Compound  Symmetry  Functional  Crystal density [g/cm^3]  Energy relative to competing phases [meV/atom]  Cohesive energy of the solid [eV/atom]
Vernier-phase Y7O6F9  -  DFT-r2SCAN  5.05  26  6.67
RbSbF4  Ama2  DFT-r2SCAN  4.22  -7  3.87